First-principles data

compound; symmetry; functional; remark; ΔEf [eV/atom]
InScAsCl; R3m, no. 160; r2SCAN; doubtful: it includes the strain energy of another functional's geometry; -1.0
Bi2Sb2S3Te3; Cm; LDA; doubtful: it includes the strain energy of another functional's geometry; -0.3